Relaxed structures from a DFT study of an In vacancy near the interface of HfO2 on In-terminated InAs(001)

They can include metastable forms and reference structures, such as a clean host or a free molecule. Learned potentials proposed many of the starting structures, and made any amorphous part.

A periodic cell (As40H2Hf42In47O95, net moment 1 μB), relaxed in r2SCAN:
226
Lattice="12.2171 0 0 0 12.2171 0 -0.5656 0.4822 28.2393" pbc="T T T"
O 0.813 0.706 0.01
In 12.21 9.443 0.006
O 2.967 3.5 0.059
In 11.943 2.679 0.197
In 6.172 3.313 0.364
In 8.811 7.037 0.354
In 9.28 11.926 0.449
In 2.844 0.126 0.648
In 2.707 6.732 0.8
As 1.768 4.235 1.181
As 7.545 5.056 1.738
As 10.866 7.785 1.715
As 4.609 1.717 1.788
As 7.403 10.759 1.792
As 10.331 1.637 1.894
As 4.563 8.108 1.898
As 1.331 10.714 1.991
In 9.177 9.227 3.169
In 12.048 0.158 3.346
In 2.978 3.186 3.331
In 6.12 0.219 3.356
In 9.059 3.492 3.401
In 5.957 6.396 3.374
In 2.972 9.429 3.535
As 10.817 5.042 4.594
As 1.361 1.736 4.839
As 4.413 4.805 4.839
As 7.584 7.858 4.839
As 10.463 10.874 4.84
As 7.547 1.83 4.859
As 4.541 11 4.944
As 1.433 7.852 4.981
In 11.967 3.349 6.247
In 9.119 6.205 6.241
In 2.885 0.24 6.395
In 8.999 0.214 6.387
In 5.944 3.274 6.382
In 6.052 9.369 6.383
In 11.979 9.356 6.375
In 2.877 6.223 6.455
As 10.585 1.727 7.854
As 4.389 1.774 7.925
As 1.292 4.751 7.948
As 7.492 4.827 7.854
As 4.451 7.837 7.869
As 10.502 7.781 7.894
As 1.404 10.832 7.871
As 7.526 10.884 7.971
In 9.029 3.271 9.32
In 5.901 0.188 9.395
In 5.949 6.312 9.424
In 2.922 9.314 9.44
In -0.159 12.348 9.366
In 2.851 3.276 9.469
In -0.175 6.348 9.481
In 9.034 9.278 9.48
As 7.485 1.749 10.804
As 1.302 1.688 10.913
As 10.441 4.821 10.953
As 4.349 4.867 10.985
As 7.443 7.798 11.035
As 1.37 7.858 11.044
As 10.68 10.731 10.965
As 4.454 10.83 10.966
In 8.972 12.282 12.17
In 6.008 3.329 12.312
In 11.939 3.215 12.383
In 2.847 12.364 12.375
In 2.821 6.344 12.637
In 8.945 6.283 12.605
In 5.977 9.354 12.604
In 0.002 9.373 12.758
As 4.509 1.695 13.671
As 10.235 1.704 13.733
As 7.744 10.824 13.931
As 1.258 4.606 14.023
As 7.345 4.71 14.141
As 10.595 7.671 14.171
As 4.31 7.963 14.185
As 1.528 11.076 14.242
In 6.005 12.362 15.116
In 3.093 3.172 15.249
In 11.823 0.431 15.307
In 8.525 2.737 15.494
In 11.532 5.55 15.52
In 5.59 6.1 15.511
In 9.405 9.446 15.701
In 3.228 9.725 15.946
O 11.073 10.795 16.034
O 10.083 4.142 16.131
O 3.911 4.913 16.097
O 5.155 10.814 16.219
O 6.673 1.708 16.448
O 2.738 1.723 16.636
O -0.147 1.995 16.792
H 8.203 9.311 16.932
O 9.411 1.706 17.182
O 1.563 9.247 17.309
O 10.886 8.349 17.58
O 11.782 5.362 17.704
O 5.606 6.343 17.669
O 8.419 6.527 17.658
Hf -0.27 10.106 17.729
Hf 10.705 3.223 17.829
O 4.119 9.054 17.818
Hf 1.448 1.684 18.036
Hf 3.862 5.304 18.104
Hf 5.675 10.364 18.171
Hf 5.823 1.82 18.272
O 4.695 3.379 18.338
O 0.788 11.932 18.286
Hf 10.227 6.712 18.497
O 7.521 11.396 18.514
O 4.893 12.288 18.493
O 2.275 3.925 18.587
O 10.112 10.897 18.602
O 2.272 6.541 18.702
Hf 9.069 0.495 18.79
Hf 7.072 6.805 19.008
O 6.899 8.882 18.995
Hf 2.567 8.665 19.086
O 0.103 3.079 19.208
O 9.727 4.588 19.154
O 7.535 2.023 19.27
Hf 0.754 5.159 19.457
O 10.016 2.118 19.643
O 2.583 1.292 19.696
O 0.456 9.6 19.672
Hf 8.633 9.957 19.708
O 2.885 10.584 19.761
O 9.004 7.764 19.864
O 11.734 6.858 19.98
O 4.345 5.127 20.098
O 7.208 5.072 20.095
O 4.31 7.894 20.193
O 5.32 10.449 20.233
Hf 3.461 3.228 20.255
Hf 8.443 3.502 20.318
O 5.028 1.892 20.436
Hf 1.203 11.487 20.403
Hf 4.217 12.12 20.453
O 11.719 12.525 20.564
O 8.983 11.844 20.728
O 2.117 4.929 21.032
Hf 11.521 2.372 21.103
O 1.812 7.84 21.141
O 10.204 9.533 21.222
Hf -0.08 8.411 21.271
O -0.316 4.53 21.375
Hf 3.445 6.516 21.47
O 6.844 7.301 21.477
Hf 5.587 8.906 21.492
O 7.656 9.765 21.681
O 2.628 12.163 21.833
O 1.215 2.53 21.85
O 5.775 12.326 21.899
O 9.695 3.228 21.981
O 6.942 3.29 22.035
Hf 8.846 7.959 22.006
O 8.834 5.852 22.065
Hf 10.553 11.507 22.071
O 0.38 10.449 22.159
O 3.718 2.927 22.301
Hf 6.865 5.301 22.351
Hf 5.492 1.949 22.586
O 4.974 5.64 22.598
O 10.822 7.443 22.641
O 11.178 1.162 22.705
Hf 10.54 5.105 22.785
O 4.161 8.102 22.761
Hf 1.392 4.459 22.911
Hf 7.145 11.399 23.138
Hf 2.305 1.437 23.219
O 5.594 10.077 23.248
O 2.743 5.819 23.41
O 9.02 12.264 23.38
O 0.055 5.653 23.808
Hf 9.798 1.955 23.944
O 8.577 8.062 23.969
O 10.809 10.596 24.018
O 4.07 1.043 24.087
O 6.698 1.064 24.06
O 11.086 3.517 24.088
O 1.894 3.156 24.362
O 6.782 5.303 24.392
Hf 0.691 10.568 24.373
O 1.018 12.625 24.353
Hf 4.234 9.226 24.545
Hf 4.52 6.078 24.556
O 9.802 5.732 24.666
O 0.373 8.559 24.676
O 2.719 10.553 24.721
Hf 10.566 7.832 24.801
O 8.371 3.045 24.87
O 7.754 10.546 24.94
O 5.729 7.775 25.061
O 3.189 7.618 25.291
O 10.599 0.955 25.493
Hf 11.547 4.804 25.693
Hf 7.439 8.604 25.692
Hf 9.606 11.21 25.652
O 4.116 4.58 25.796
Hf 6.992 1.819 25.925
Hf 8.251 4.891 25.889
O 9.69 9.136 26.045
O 5.053 10.42 26.024
Hf 3.909 12.214 25.974
O 1.33 5.32 26.111
Hf 1.326 7.353 26.097
O 11.499 6.817 26.248
Hf 0.279 0.949 26.278
Hf 2.422 3.611 26.321
O 0.126 11.075 26.286
O 2.399 1.414 26.534
O 0.201 3.085 26.499
O 8.199 0.496 26.625
O 5.271 1.235 26.648
O 8.094 6.785 26.586
O 6.957 3.616 27
O 10.001 4.335 26.954
H 2.832 6.672 27.471
O 6.957 8.954 27.629
O 0.992 8.485 27.708
O 10.059 11.231 27.653
O 3.513 11.475 27.834
In 5.207 10.134 28.208

A periodic cell (As40H2Hf42In47O95, net moment 1 μB), relaxed in r2SCAN:
226
Lattice="12.2171 0 0 0 12.2171 0 -0.5656 0.4822 28.2393" pbc="T T T"
In 11.901 2.738 0.245
In 5.923 3.285 0.282
In 9.25 11.824 0.446
In 8.621 7.17 0.537
In 3.159 5.808 0.682
In 2.783 0.063 0.757
As 7.508 4.872 1.686
As 4.6 7.743 1.749
As 7.258 10.769 1.733
As 10.373 1.49 1.878
As 4.505 1.648 1.887
As 1.171 4.535 1.876
As 1.308 10.586 2.107
In 8.904 8.971 2.901
In 8.905 3.246 3.242
As 11.983 6.146 3.232
In 2.929 8.971 3.345
In 5.94 0.08 3.412
In 2.874 3.085 3.38
In 6.004 6.205 3.396
In 11.963 12.216 3.427
As 10.351 10.544 4.665
As 4.413 4.646 4.844
As 10.671 4.651 4.755
As 1.282 7.406 4.792
As 4.405 10.658 4.845
As 1.363 1.518 4.866
As 7.509 1.637 4.858
As 7.553 7.729 4.851
In 11.97 9.136 6.23
In 9.07 6.177 6.326
In 8.994 12.18 6.297
In -0.096 3.085 6.395
In 5.934 3.115 6.379
In 2.885 6.06 6.442
In 5.993 9.224 6.39
In 2.898 12.197 6.373
As 10.528 1.529 7.813
As 7.483 4.681 7.841
As 1.339 10.624 7.8
As 4.367 1.596 7.882
As 4.406 7.692 7.865
As 10.538 7.681 7.907
As 7.495 10.744 7.944
As 1.319 4.643 7.998
In 9.034 3.135 9.309
In -0.164 12.189 9.328
In 5.94 6.2 9.416
In 2.891 9.194 9.43
In 5.902 12.291 9.39
In 2.88 3.119 9.479
In -0.177 6.236 9.523
In 9.021 9.181 9.478
As 7.478 1.645 10.8
As 1.282 1.557 10.882
As 10.425 4.71 10.945
As 4.432 10.729 10.941
As 4.349 4.759 10.975
As 7.43 7.703 11.021
As 10.667 10.634 10.963
As 1.357 7.772 11.064
In 8.985 12.206 12.183
In 6.026 3.255 12.311
In 11.957 3.124 12.366
In 2.856 12.283 12.368
In 8.95 6.217 12.603
In 2.835 6.267 12.64
In 5.976 9.286 12.59
In 0 9.315 12.779
As 4.507 1.64 13.66
As 10.235 1.657 13.735
As 7.735 10.761 13.931
As 1.252 4.545 14.007
As 7.351 4.658 14.134
As 10.578 7.64 14.179
As 4.303 7.93 14.182
As 1.528 11.041 14.253
In 6.033 12.35 15.115
In 3.115 3.154 15.229
In 11.847 0.442 15.325
In 8.545 2.715 15.503
In 11.541 5.53 15.511
In 5.614 6.084 15.49
In 9.423 9.441 15.723
In 3.252 9.731 15.949
O 11.077 10.815 16.048
O 10.079 4.143 16.14
O 3.922 4.907 16.072
O 5.176 10.824 16.236
O 6.694 1.698 16.452
O 2.755 1.728 16.637
O -0.131 2.035 16.797
H 8.236 9.355 16.976
O 9.439 1.716 17.205
O 1.575 9.286 17.326
O 10.901 8.387 17.582
O 11.792 5.391 17.699
O 5.623 6.361 17.651
O 8.435 6.567 17.657
Hf -0.259 10.144 17.743
Hf 10.716 3.253 17.844
O 4.134 9.088 17.828
Hf 1.466 1.734 18.035
Hf 3.871 5.328 18.07
Hf 5.686 10.4 18.19
Hf 5.847 1.85 18.276
O 4.707 3.401 18.319
O 0.798 11.981 18.295
Hf 10.242 6.749 18.498
O 7.536 11.433 18.539
O 4.908 12.325 18.507
O 2.284 3.953 18.562
O 10.129 10.938 18.631
O 2.297 6.576 18.701
Hf 9.083 0.533 18.819
Hf 7.08 6.838 18.999
O 6.905 8.915 19.022
Hf 2.578 8.717 19.094
O 0.113 3.131 19.227
O 9.749 4.631 19.164
O 7.555 2.077 19.281
Hf 0.772 5.203 19.448
O 2.592 1.331 19.702
O 10.026 2.165 19.669
O 0.47 9.66 19.684
Hf 8.645 9.993 19.724
O 2.906 10.63 19.78
O 9.028 7.81 19.862
O 11.764 6.906 19.971
O 7.23 5.117 20.093
O 4.363 5.162 20.058
Hf 3.482 3.272 20.239
O 4.341 7.951 20.192
Hf 8.466 3.553 20.339
O 5.345 10.503 20.257
O 5.049 1.943 20.439
Hf 1.228 11.558 20.398
Hf 4.245 12.171 20.474
O 11.733 0.365 20.582
O 8.99 11.887 20.76
O 2.138 4.955 21.005
Hf 11.534 2.428 21.124
O 1.841 7.897 21.122
O 10.229 9.575 21.24
Hf -0.059 8.453 21.268
O -0.299 4.597 21.421
Hf 3.467 6.553 21.422
O 6.883 7.341 21.489
Hf 5.621 8.944 21.498
O 7.68 9.804 21.699
O 2.654 12.232 21.846
O 1.225 2.59 21.86
O 5.814 12.403 21.912
O 9.722 3.283 22.019
Hf 8.881 7.993 22.009
O 6.98 3.344 22.057
O 8.882 5.885 22.054
Hf 10.566 11.566 22.082
O 0.401 10.515 22.158
O 3.739 2.986 22.291
Hf 6.907 5.359 22.369
O 4.998 5.659 22.545
Hf 5.52 2.018 22.605
O 10.86 7.472 22.646
O 11.177 1.218 22.723
Hf 10.556 5.141 22.846
O 4.229 8.101 22.781
Hf 1.406 4.532 22.903
Hf 7.163 11.451 23.148
Hf 2.347 1.53 23.214
O 5.586 10.157 23.22
O 2.725 5.936 23.332
O 9.032 12.314 23.42
O 0.083 5.691 23.874
Hf 9.813 2.01 23.984
O 8.607 8.089 23.966
O 10.83 10.677 24.031
O 4.106 1.129 24.104
O 6.716 1.125 24.097
O 11.104 3.559 24.173
O 1.039 0.51 24.316
Hf 0.734 10.655 24.313
O 1.883 3.249 24.378
O 6.879 5.423 24.385
Hf 4.506 6.237 24.444
Hf 4.252 9.333 24.545
O 9.822 5.788 24.719
O 0.372 8.661 24.663
O 2.735 10.653 24.663
Hf 10.598 7.885 24.798
O 8.399 3.1 24.936
O 7.761 10.576 24.945
O 5.749 7.879 25.067
O 3.172 7.736 25.247
O 10.629 1.02 25.53
O 4.14 4.626 25.481
Hf 9.611 11.246 25.641
Hf 7.488 8.613 25.722
Hf 11.586 4.884 25.756
Hf 8.238 4.965 25.943
Hf 7.02 1.873 25.961
O 9.695 9.179 26.02
O 5.013 10.535 26.027
Hf 3.91 12.343 25.995
Hf 1.317 7.506 26.149
Hf 0.36 1.137 26.216
O 0.225 11.251 26.225
Hf 2.55 3.77 26.313
O 1.37 5.416 26.274
O 11.521 6.889 26.263
O 2.458 1.593 26.499
O 8.232 0.521 26.648
O 5.29 1.313 26.72
O 0.262 3.207 26.665
O 8.108 6.843 26.716
O 6.887 3.692 26.977
O 10.035 4.392 27.018
H 2.853 7.033 27.363
O 0.946 8.676 27.63
O 6.888 9.039 27.598
O 10.082 11.132 27.681
O 3.403 11.506 27.806
O 3.362 4.39 28.096
In -0.213 10.315 28.067
O 0.29 1.115 28.214
In 5.086 10.115 28.172

A periodic cell (As40H2Hf42In47O95, charge -1), relaxed in r2SCAN:
226
Lattice="12.2171 0 0 0 12.2171 0 -0.5656 0.4822 28.2393" pbc="T T T"
O 1.004 0.688 0.048
In 5.671 9.501 0.072
O 2.518 3.256 0.156
In 8.729 6.99 0.322
In 0.341 2.777 0.409
In 6.225 3.375 0.443
In 9.428 12.022 0.443
H 4.398 4.747 0.542
In 0.252 6.018 0.629
In 2.931 0.051 0.809
As 2.922 4.871 1.069
As 10.806 7.947 1.532
As 4.346 7.689 1.555
As 7.532 10.754 1.705
As 4.749 1.661 1.815
As 10.597 1.731 1.813
As 7.683 5.027 1.809
As 1.417 10.619 2.078
In 5.999 6.539 3.239
In -0.055 0.177 3.34
In 3.321 3.362 3.316
In 9.186 9.325 3.288
In 6.235 0.105 3.363
In 9.228 3.436 3.419
In 3.043 9.033 3.417
As 10.922 5.054 4.589
As 1.29 7.49 4.648
As 1.545 1.848 4.693
As 7.656 1.773 4.827
As 7.651 7.843 4.846
As 4.544 10.837 4.781
As 4.656 4.919 4.92
As 10.661 10.858 4.875
In 3.009 0.222 6.238
In -0.075 3.376 6.212
In 9.235 6.219 6.245
In 0.074 9.203 6.226
In 2.91 6.358 6.338
In 9.127 0.193 6.374
In 6.104 3.275 6.376
In 6.097 9.385 6.355
As 4.482 1.749 7.844
As 10.711 1.745 7.808
As 10.645 7.825 7.841
As 1.507 10.85 7.779
As 1.434 4.791 7.914
As 7.617 4.833 7.866
As 4.531 7.835 7.856
As 7.608 10.881 7.938
In 9.15 3.267 9.305
In -0.056 12.329 9.301
In 5.977 0.188 9.355
In 2.944 3.256 9.404
In -0.095 6.341 9.434
In 6.021 6.314 9.397
In 3.008 9.35 9.384
In 9.128 9.273 9.43
As 7.557 1.76 10.772
As 1.376 1.685 10.874
As 10.528 4.832 10.947
As 10.749 10.748 10.932
As 4.415 4.856 10.954
As 7.521 7.804 11.01
As 1.443 7.879 11.002
As 4.522 10.846 10.951
In 9.04 12.297 12.142
In 6.063 3.323 12.29
In -0.202 3.208 12.355
In 2.903 12.369 12.357
In 2.877 6.348 12.594
In 9.005 6.286 12.588
In 6.029 9.347 12.573
In 0.053 9.368 12.717
As 4.548 1.707 13.669
As 10.279 1.728 13.722
As 7.77 10.856 13.9
As 1.296 4.623 14.011
As 7.37 4.723 14.134
As 10.637 7.688 14.168
As 4.345 7.973 14.173
As 1.557 11.086 14.225
In 6.023 12.364 15.121
In 3.109 3.172 15.241
In 11.85 0.441 15.299
In 8.542 2.751 15.479
In 11.557 5.555 15.517
In 5.595 6.098 15.512
In 9.395 9.487 15.639
In 3.223 9.729 15.937
O 11.073 10.82 16.035
O 10.096 4.156 16.13
O 3.917 4.914 16.108
O 5.163 10.817 16.223
O 6.657 1.708 16.466
O 2.727 1.743 16.648
O -0.159 2.008 16.807
H 8.242 9.319 16.914
O 9.392 1.727 17.186
O 1.539 9.268 17.312
O 10.883 8.359 17.598
O 11.772 5.373 17.716
O 5.578 6.365 17.675
O 8.396 6.536 17.651
Hf -0.298 10.119 17.731
Hf 10.692 3.238 17.835
O 4.083 9.075 17.828
Hf 1.435 1.706 18.048
Hf 3.839 5.318 18.11
Hf 5.644 10.377 18.179
Hf 5.797 1.825 18.279
O 0.768 11.954 18.309
O 4.68 3.395 18.359
Hf 10.205 6.722 18.489
O 7.49 11.414 18.522
O 4.855 12.297 18.507
O 2.253 3.941 18.601
O 10.084 10.912 18.608
O 2.244 6.556 18.72
Hf 9.042 0.514 18.792
Hf 7.052 6.821 19.001
O 6.879 8.898 18.971
Hf 2.525 8.685 19.092
O 0.08 3.098 19.231
O 9.702 4.601 19.154
O 7.508 2.031 19.277
Hf 0.729 5.173 19.476
O 9.99 2.131 19.647
O 2.557 1.322 19.717
O 0.423 9.61 19.681
Hf 8.599 9.974 19.709
O 2.848 10.597 19.782
O 8.972 7.773 19.862
O 11.694 6.866 19.985
O 7.171 5.083 20.08
O 4.313 5.154 20.105
O 4.246 7.925 20.223
O 5.283 10.451 20.247
Hf 3.448 3.247 20.269
Hf 8.413 3.518 20.319
O 5.002 1.897 20.45
Hf 1.163 11.5 20.416
Hf 4.179 12.13 20.467
O 11.684 12.54 20.586
O 8.949 11.858 20.733
Hf 11.482 2.396 21.122
O 2.089 4.928 21.059
O 1.75 7.841 21.172
O 10.155 9.545 21.236
Hf -0.138 8.418 21.274
O -0.343 4.564 21.401
Hf 3.39 6.534 21.487
O 6.781 7.311 21.466
Hf 5.531 8.92 21.525
O 7.602 9.772 21.68
O 2.581 12.186 21.847
O 1.156 2.546 21.907
O 5.727 12.32 21.912
O 6.897 3.3 22.023
O 9.663 3.259 21.974
Hf 8.788 7.963 22.001
O 8.768 5.857 22.065
Hf 10.511 11.524 22.085
O 0.337 10.449 22.166
O 3.684 2.927 22.315
Hf 6.789 5.304 22.332
Hf 5.457 1.946 22.601
O 4.893 5.63 22.597
O 10.761 7.446 22.649
O 11.11 1.18 22.707
Hf 10.482 5.123 22.794
O 4.103 8.093 22.803
Hf 1.331 4.488 22.937
Hf 7.097 11.401 23.154
Hf 2.276 1.45 23.254
O 5.553 10.064 23.289
O 8.976 12.261 23.401
O 2.678 5.851 23.454
O -0.001 5.668 23.876
Hf 9.773 1.947 23.994
O 8.5 8.086 23.956
O 10.789 10.639 24.047
O 4.048 1.036 24.084
O 6.659 1.06 24.069
O 11.034 3.527 24.092
O 0.958 12.619 24.345
O 1.855 3.195 24.387
O 6.653 5.289 24.369
Hf 0.665 10.57 24.359
O 9.723 5.751 24.63
Hf 4.484 6.055 24.579
Hf 4.187 9.195 24.596
O 0.269 8.549 24.697
O 2.68 10.524 24.703
O 8.302 3.049 24.835
Hf 10.45 7.804 24.821
O 7.685 10.58 24.96
O 5.68 7.742 25.067
O 10.61 0.936 25.497
O 3.159 7.59 25.46
Hf 11.432 4.763 25.738
Hf 7.357 8.642 25.701
Hf 9.551 11.221 25.65
Hf 6.963 1.82 25.937
O 4.018 4.597 25.866
Hf 8.167 4.894 25.876
O 9.601 9.153 26.026
Hf 3.901 12.19 26.002
Hf 1.228 7.361 26.065
O 5.016 10.362 26.054
O 1.264 5.347 26.249
Hf 0.295 0.926 26.316
Hf 2.346 3.591 26.335
O 11.364 6.789 26.311
O 0.253 11.048 26.322
O 2.395 1.437 26.427
O 0.126 3.047 26.485
O 8.043 6.809 26.531
O 8.214 0.529 26.627
O 5.265 1.187 26.656
O 9.845 4.389 26.871
O 6.88 3.623 26.976
O 6.917 8.932 27.637
O 10.151 11.285 27.605
O 0.828 8.235 27.762
O 3.494 11.468 27.843
In -0.409 10.043 28.22

A periodic cell (As40H2Hf42In47O95, charge -1), relaxed in r2SCAN:
226
Lattice="12.2171 0 0 0 12.2171 0 -0.5656 0.4822 28.2393" pbc="T T T"
In 5.98 3.241 0.316
In 0.263 2.516 0.517
In 8.76 7.183 0.524
In 9.258 11.76 0.513
In 3.133 5.643 0.664
In 2.898 12.156 0.885
As 7.508 4.897 1.693
As 4.509 7.707 1.736
As 10.426 1.534 1.795
As 4.636 1.563 1.933
As 1.182 4.508 1.931
As 7.451 10.494 1.893
As 1.263 10.571 2.174
In 8.978 3.303 3.207
In 9.346 8.59 3.232
In 2.915 3.076 3.28
In 5.968 6.239 3.374
In 2.892 8.943 3.397
In 6.11 12.191 3.393
As 11.55 6.719 3.461
In 11.895 12.27 3.461
As 1.352 1.584 4.847
As 7.522 1.71 4.847
As 4.362 4.682 4.835
As 10.543 4.862 4.803
As 4.381 10.709 4.839
As 10.33 10.653 4.808
As 1.133 7.613 4.943
As 7.468 7.732 4.923
In -0.116 3.224 6.3
In 5.899 3.169 6.35
In 2.799 6.115 6.395
In 8.925 6.195 6.44
In 5.94 9.291 6.404
In 11.958 9.33 6.399
In 2.871 12.266 6.355
In 8.96 12.308 6.361
As 10.541 1.659 7.815
As 4.348 1.646 7.883
As 7.381 4.685 7.942
As 4.349 7.73 7.862
As 10.482 7.738 7.932
As 1.36 10.767 7.918
As 1.278 4.702 8.004
As 7.469 10.796 7.967
In 9.009 3.177 9.344
In 5.859 6.254 9.445
In 5.872 12.337 9.393
In 12.027 12.316 9.368
In 2.849 3.171 9.457
In 11.994 6.297 9.521
In 2.88 9.236 9.457
In 8.99 9.226 9.499
As 7.455 1.672 10.821
As 1.272 1.639 10.926
As 4.296 4.792 11.005
As 10.404 4.759 10.968
As 7.388 7.745 11.036
As 10.644 10.697 10.966
As 4.422 10.77 10.965
As 1.331 7.807 11.076
In 8.944 12.226 12.206
In 5.997 3.287 12.312
In 11.929 3.181 12.397
In 2.835 12.32 12.376
In 8.912 6.252 12.603
In 5.963 9.334 12.615
In 2.795 6.302 12.659
In -0.026 9.359 12.768
As 4.501 1.656 13.669
As 10.217 1.676 13.738
As 1.242 4.574 14.037
As 7.737 10.768 13.97
As 7.333 4.68 14.135
As 10.564 7.654 14.166
As 4.289 7.95 14.184
As 1.511 11.062 14.251
In 6.023 12.358 15.124
In 3.108 3.162 15.239
In 11.824 0.448 15.326
In 8.532 2.73 15.506
In 11.524 5.552 15.516
In 5.603 6.105 15.495
In 9.443 9.401 15.78
In 3.238 9.736 15.952
O 11.079 10.807 16.037
O 10.072 4.154 16.133
O 3.918 4.918 16.059
O 5.151 10.831 16.232
O 6.693 1.71 16.447
O 2.736 1.719 16.623
O -0.137 2.032 16.79
H 8.188 9.341 16.961
O 9.436 1.721 17.191
O 1.572 9.278 17.314
O 10.886 8.382 17.55
O 5.616 6.362 17.645
O 8.431 6.563 17.647
O 11.791 5.392 17.686
Hf -0.255 10.148 17.741
Hf 10.713 3.253 17.839
O 4.131 9.078 17.819
Hf 1.46 1.728 18.033
Hf 3.862 5.32 18.067
Hf 5.679 10.394 18.19
Hf 5.847 1.848 18.283
O 4.699 3.39 18.297
O 0.791 11.972 18.281
Hf 10.237 6.743 18.496
O 7.531 11.429 18.521
O 4.908 12.321 18.5
O 2.279 3.946 18.55
O 10.122 10.92 18.603
O 2.294 6.571 18.696
Hf 9.082 0.525 18.807
Hf 7.078 6.832 18.998
O 6.902 8.912 19.011
Hf 2.578 8.71 19.094
O 0.111 3.126 19.213
O 9.755 4.632 19.155
O 7.562 2.069 19.273
Hf 0.766 5.194 19.451
O 2.598 1.326 19.688
O 10.031 2.161 19.653
O 0.467 9.648 19.674
Hf 8.639 9.988 19.724
O 9.027 7.808 19.847
O 2.903 10.63 19.756
O 4.358 5.149 20.039
O 11.764 6.903 19.956
O 7.227 5.098 20.061
Hf 3.477 3.258 20.24
O 4.335 7.952 20.186
Hf 8.471 3.546 20.336
O 5.338 10.494 20.251
O 5.055 1.935 20.425
Hf 1.226 11.539 20.405
Hf 4.246 12.167 20.471
O 11.741 0.356 20.57
O 9.006 11.878 20.723
O 2.137 4.943 20.992
Hf 11.54 2.419 21.12
O 1.838 7.896 21.113
O 10.229 9.566 21.23
Hf -0.064 8.446 21.271
O -0.296 4.589 21.409
Hf 3.462 6.543 21.411
O 6.882 7.329 21.464
Hf 5.624 8.936 21.501
O 7.678 9.796 21.688
O 1.235 2.575 21.839
O 2.651 12.215 21.832
O 5.817 12.39 21.908
O 6.986 3.325 22.041
O 9.729 3.271 22.005
O 8.88 5.868 22.026
Hf 8.881 7.98 22.007
O 0.405 10.491 22.149
Hf 10.561 11.56 22.081
O 3.748 2.957 22.282
Hf 6.903 5.343 22.355
O 4.988 5.63 22.493
Hf 5.529 1.996 22.616
O 10.861 7.457 22.63
O 11.18 1.211 22.711
Hf 10.552 5.125 22.85
O 4.246 8.07 22.781
Hf 1.399 4.529 22.902
Hf 2.349 1.515 23.217
O 5.582 10.134 23.225
Hf 7.155 11.44 23.19
O 2.725 5.927 23.309
O 9.018 12.319 23.357
O 0.075 5.664 23.883
Hf 9.811 1.988 23.988
O 8.606 8.095 23.952
O 10.829 10.683 24.023
O 4.113 1.094 24.082
O 6.705 1.083 24.118
O 11.083 3.541 24.175
O 1.024 0.474 24.29
O 1.869 3.223 24.348
O 6.81 5.431 24.346
Hf 0.727 10.611 24.317
Hf 4.545 6.209 24.41
O 0.372 8.62 24.648
Hf 4.254 9.301 24.567
O 9.804 5.794 24.675
O 2.734 10.63 24.679
Hf 10.6 7.843 24.801
O 8.361 3.071 24.892
O 7.79 10.575 24.959
O 5.752 7.865 25.077
O 3.178 7.695 25.241
O 4.133 4.585 25.399
O 10.636 0.981 25.515
Hf 7.49 8.6 25.729
Hf 9.644 11.223 25.692
Hf 11.529 4.825 25.805
Hf 7.049 1.836 25.986
Hf 8.239 4.945 25.953
O 9.715 9.153 26.021
O 5.031 10.491 26.038
Hf 3.93 12.306 25.997
Hf 1.328 7.444 26.145
Hf 0.391 1.098 26.187
O 0.204 11.216 26.216
Hf 2.577 3.733 26.276
O 1.361 5.347 26.297
O 11.524 6.849 26.262
O 2.479 1.558 26.405
O 8.255 0.48 26.692
O 5.31 1.271 26.71
O 0.227 3.124 26.655
O 8.097 6.836 26.677
O 9.927 4.439 26.924
O 6.893 3.65 26.98
H 2.85 6.975 27.391
O 0.968 8.664 27.585
O 6.949 9.039 27.615
O 10.124 11.108 27.716
O 3.462 11.475 27.826
O 3.464 4.293 28.022
In -0.165 10.29 28.088
O 0.478 1.023 28.215
In 5.166 10.106 28.233
